At the r2SCAN level, Li$_{3}$TaTe$_{4}$ (I$\bar{4}$2m) (temperature: 300) shows a LTC in the direction of easiest heat flow at room temperature from the phonon Boltzmann equation at the r2SCAN level of 1.18 W/m·K, a κ$_{L}$ (avg., isotopically pure, 300 K, r2SCAN-BTE) of 1.15 W/m·K, a four-phonon contribution to the total scattering rate of heat-carrying phonons at room temperature (r2SCAN) of 40 %, a Λ at κ$_{cum}$/κ$_{L}$ = 0.5 (r2SCAN phonon BTE, 300 K) of 33.2 nm, a lattice thermal conductivity along the a axis at room temperature from the Boltzmann transport equation with r2SCAN of 1.18 W/m·K and a b-axis lattice thermal conductivity at room temperature from the Boltzmann transport equation with r2SCAN of 1.18 W/m·K.
At the r2SCAN level, BaPtO3 (P63cm) (temperature: 300) shows a LTC in the direction of easiest heat flow at room temperature from the phonon Boltzmann equation at the r2SCAN level of 22.50 W/m·K, a κ$_{L}$ (avg., isotopically pure, 300 K, r2SCAN-BTE) of 10.14 W/m·K, a 4ph scattering rate Γ$_{4ph}$ normalised by the total rate for heat-carrying modes at room temperature (BTE with r2SCAN force constants) of 4.8 %, a Λ at κ$_{cum}$/κ$_{L}$ = 0.5 (r2SCAN phonon BTE, 300 K) of 29.8 nm, a lattice thermal conductivity along the a axis at room temperature from the Boltzmann transport equation with r2SCAN of 1.88 W/m·K and a b-axis lattice thermal conductivity at room temperature from the Boltzmann transport equation with r2SCAN of 1.88 W/m·K.